Calculated properties

compound & symmetry & case & theory & result & lab value \\
\hline
dilithium chromate (Li2CrO4) & Cmcm, no. 63 & - & GGA-PBEsol & lowest zone-center optical phonon frequency (negative if imaginary) 91.69 cm⁻¹ & - \\
Pb2BiNbO6 & P4/mmm & - & MACE-MPA-0 (machine-learned potential) & lowest zone-center optical phonon frequency (negative if imaginary) -265.2 cm⁻¹ & - \\
ordered AlAs0.5Sb0.5 & P-4m2, no. 115 & - & PET-MAD-S 1.6 (machine-learned potential) & lowest zone-center optical phonon frequency (negative if imaginary) 83.69 cm⁻¹ & - \\
magnesium monoxide (MgO) & P42/mnm, no. 136 & on the lattice of ZnO & DFT-LDA & lowest zone-center optical phonon frequency (negative if imaginary) 101.1 cm⁻¹; average high-frequency dielectric constant 2.898; directionally averaged long-wavelength refractive index 1.702; birefringence Δn (ne − no) -0.017 & unstrained MgO (Fm-3m): electronic permittivity = 2.95 (square of refractive index), refractive index = 1.7 (infrared material) \\
CdHgPCl & Pmm2 & -1.2% biaxial strain in the (010) plane & MACE-MPA-0 (machine-learned potential) & lowest zone-center optical phonon frequency (negative if imaginary) 46.68 cm⁻¹ & - \\
cadmium dichloride (CdCl2) & - & two-dimensional structure, +1.6% biaxial strain in its plane & DFT-LDA & lowest zone-center optical phonon frequency (negative if imaginary) 132.1 cm⁻¹ & - \\
Co2PtNiP2 & P-62m & - & SevenNet-l3i5 (machine-learned potential) & lowest zone-center optical phonon frequency (negative if imaginary) -134.1 cm⁻¹ & - \\
CuScSTe & Pmm2, no. 25 & -1% uniaxial strain along [001] & PET-OMat-S (machine-learned potential) & lowest zone-center optical phonon frequency (negative if imaginary) 84.50 cm⁻¹ & - \\
ordered InTe0.5Se0.5 & - & two-dimensional structure, +0.75% biaxial strain in its plane & r2SCAN+SOC & lowest zone-center optical phonon frequency (negative if imaginary) 35.37 cm⁻¹ & - \\
germanium disulphide (GeS2) & P42/nmc, no. 137 & -1.5% biaxial strain in the (001) plane & PBE+D3(BJ) & lowest zone-center optical phonon frequency (negative if imaginary) 41.06 cm⁻¹; average high-frequency dielectric constant 6.287; directionally averaged long-wavelength refractive index 2.507 & unstrained GeS2 (amorphous): refractive index = 2.2 (at 589 nm) \\
tetragonal BaTiO3 & P4mm & +1.6% uniaxial strain along [001], other dimensions held & GGA-PBE & lowest zone-center optical phonon frequency (negative if imaginary) -127.4 cm⁻¹; average high-frequency dielectric constant 5.716; directionally averaged long-wavelength refractive index 2.391; birefringence Δn (ne − no) -0.236 & unstrained BaTiO3 (P4mm): electronic permittivity = 5.4, refractive index = 2.4 (average index), size of the birefringence = 0.07 (single crystal) \\
zinc-blende cadmium monosulfide & - & -0.75% biaxial strain in the (110) plane & GGA-PBEsol & lowest zone-center optical phonon frequency (negative if imaginary) 236.6 cm⁻¹ & - \\
anatase (titanium(IV) oxide) & - & -2% uniaxial strain along [110] & Buckingham (force field) & lowest zone-center optical phonon frequency (negative if imaginary) 210.2 cm⁻¹ & - \\
TiW & Cmmm & +1.2% uniaxial strain along [001] & PET-MAD-S 1.6 (machine-learned potential) & lowest zone-center optical phonon frequency (negative if imaginary) 136.2 cm⁻¹ & - \\
CaZn2CdO4 & Pm & - & SevenNet-0 (machine-learned potential) & lowest zone-center optical phonon frequency (negative if imaginary) 64.03 cm⁻¹ & - \\
ordered In0.75Ga0.25 & Cmmm, no. 65 & - & r²SCAN & lowest zone-center optical phonon frequency (negative if imaginary) 14.83 cm⁻¹ & - \\
CuSnPF & P4/mmm, no. 123 & - & GGA-PBEsol & lowest zone-center optical phonon frequency (negative if imaginary) -76.08 cm⁻¹ & - \\
rhombohedral lanthanum gallium oxide & R-3c, no. 167 & -1.5% biaxial strain in the (0001) plane & GGA-PBEsol & lowest zone-center optical phonon frequency (negative if imaginary) -65.41 cm⁻¹ & - \\
SnNiTi5Ge & Amm2, no. 38 & - & PET-OMat-S (machine-learned potential) & lowest zone-center optical phonon frequency (negative if imaginary) -28.47 cm⁻¹ & - \\
ordered Ge0.25Si0.75 & Pmn21, no. 31 & -1.5% biaxial strain in the (001) plane & Tersoff (force field) & lowest zone-center optical phonon frequency (negative if imaginary) 134.3 cm⁻¹ & - \\
ordered Ge0.25Si0.75O2 & Pmmm, no. 47 & +2.25% shear strain between [001] and [100] & SevenNet-l3i5 (machine-learned potential) & lowest zone-center optical phonon frequency (negative if imaginary) 191.2 cm⁻¹ & - \\
2H-metallic silver & - & - & SCC-DFTB (tight binding) & lowest zone-center optical phonon frequency (negative if imaginary) 39.56 cm⁻¹ & - \\
Zn3PAs & Pmm2, no. 25 & - & MACE-MPA-0 (machine-learned potential) & lowest zone-center optical phonon frequency (negative if imaginary) 42.77 cm⁻¹ & - \\
NiAuSn8 & C222 & - & MACE-MPA-0 (machine-learned potential) & lowest zone-center optical phonon frequency (negative if imaginary) 34.15 cm⁻¹ & - \\
ordered Si0.5Ge0.25Sn0.25 & P-4m2, no. 115 & -3% uniaxial strain along [001], other dimensions held & DFT-LDA & lowest zone-center optical phonon frequency (negative if imaginary) 63.74 cm⁻¹ & - \\
ordered Cd0.5Zn0.5Te & P3m1, no. 156 & - & PET-OMAD-S (machine-learned potential) & lowest zone-center optical phonon frequency (negative if imaginary) 33.18 cm⁻¹ & - \\
GeSb2Se2Te2 & I-4m2, no. 119 & - & PET-MAD-S 1.6 (machine-learned potential) & lowest zone-center optical phonon frequency (negative if imaginary) -151.1 cm⁻¹ & - \\
ordered Sc0.4In0.2Al0.4N & Immm, no. 71 & - & SevenNet-l3i5 (machine-learned potential) & lowest zone-center optical phonon frequency (negative if imaginary) -174.1 cm⁻¹ & - \\
Zn3Cs2N2Te & P6/mmm, no. 191 & - & DFT-LDA & lowest zone-center optical phonon frequency (negative if imaginary) -48.59 cm⁻¹ & - \\
Pb2MnSr & P4/nmm, no. 129 & - & PET-OMat-S (machine-learned potential) & lowest zone-center optical phonon frequency (negative if imaginary) 27.88 cm⁻¹ & - \\
HfSiS & P4/nmm & - & MACE-MPA-0 (machine-learned potential) & lowest zone-center optical phonon frequency (negative if imaginary) 95.58 cm⁻¹ & - \\
ReNbGe2Si2 & Cm, no. 8 & - & MACE-MPA-0 (machine-learned potential) & lowest zone-center optical phonon frequency (negative if imaginary) 100.2 cm⁻¹ & - \\